formula  system  theory  remark  initial-state Fe-C bond length for the ligand that is lost [angstrom]  initial-state Fe-N bond length for the ligand that is lost [angstrom]  total WMBO to the leaving ligand  Q_Bader(L), L = leaving ligand, reactant geometry [e]  electronic bond dissociation energy without fragment relaxation [kJ/mol]
gas-phase reaction Fe(dmp)2 → Fe(dmp) + dmp  dmp: 3-dimethylaminopropyl  PBE0-D3(BJ)  a ground state's spin is unsure  2.081  2.250  0.69  -0.55  396